short-circuited W(110)/Hf<sub>0.5</sub>Zr<sub>0.5</sub>O<sub>2</sub>(001)/W(110) capacitor with a polar Pca2_1 film, 8 cation planes thick, ordered alloy, bcc W strained to fit the film, abrupt single-domain model, polarization counted from cubic fluorite, with 1/2 F added for each outermost cation at its top interface, polarized away from the top interface, planes counted from the interface that the polarization points away from by r2SCAN+rVV10 (remark: not checked against measurements) => out-of-plane polar shift between the cation and anion sublattices at cation layer 2 0.30 Å, out-of-plane polar shift between the cation and anion sublattices at cation layer 3 0.31 Å, out-of-plane polar shift between the cation and anion sublattices at cation layer 4 0.32 Å, out-of-plane polar shift between the cation and anion sublattices at cation layer 5 0.32 Å, out-of-plane polar shift between the cation and anion sublattices at cation layer 6 0.32 Å, out-of-plane polar shift between the cation and anion sublattices at cation layer 7 0.32 Å
short-circuited Mo(110)/Hf<sub>0.5</sub>Zr<sub>0.5</sub>O<sub>2</sub>(001)/Mo(110) capacitor with a polar Pca2_1 film, 8 cation planes thick, ordered alloy, bcc Mo strained to fit the film, abrupt single-domain model, polarization counted from cubic fluorite, planes counted from the interface that the polarization points away from by r2SCAN+rVV10 (remark: not checked against measurements) => out-of-plane polar shift between the cation and anion sublattices at cation layer 2 0.27 Å, out-of-plane polar shift between the cation and anion sublattices at cation layer 3 0.28 Å, out-of-plane polar shift between the cation and anion sublattices at cation layer 4 0.28 Å, out-of-plane polar shift between the cation and anion sublattices at cation layer 5 0.29 Å, out-of-plane polar shift between the cation and anion sublattices at cation layer 6 0.29 Å, out-of-plane polar shift between the cation and anion sublattices at cation layer 7 0.28 Å
short-circuited TiN(111)/Hf<sub>0.5</sub>Zr<sub>0.5</sub>O<sub>2</sub>(001)/TiN(111) capacitor with a polar Pca2_1 film and Ti-terminated electrodes, 8 cation planes thick, ordered alloy, rock-salt TiN strained to fit the film, abrupt single-domain model, polarization counted from cubic fluorite, polarized from bottom to top, with one O vacancy between cation planes 7 and 8 from the bottom, on a site that is threefold in the bulk, one per 79 Å², neutral cell, planes counted from the interface that the polarization points away from by r2SCAN+rVV10 (remark: not checked against measurements; the film became distorted at an interface) => out-of-plane polar shift between the cation and anion sublattices at cation layer 2 0.26 Å, out-of-plane polar shift between the cation and anion sublattices at cation layer 3 0.27 Å, out-of-plane polar shift between the cation and anion sublattices at cation layer 4 0.27 Å, out-of-plane polar shift between the cation and anion sublattices at cation layer 5 0.27 Å, out-of-plane polar shift between the cation and anion sublattices at cation layer 6 0.27 Å, out-of-plane polar shift between the cation and anion sublattices at cation layer 7 0.21 Å